First-principles data

According to PET-MAD, by classical dynamics, YScO2 in R-3m (temperature: 1800) has a mean linear thermal expansion coefficient from 300 to 1800 K by molecular dynamics with a universal interatomic potential of 12.4 ppm/°C.
At the PET-MAD, by classical dynamics level, ScHf2Sb in Cmcm (temperature: 1800) shows a mean linear thermal expansion coefficient from 300 to 1800 K by molecular dynamics with a universal interatomic potential of 9.9 ppm/°C.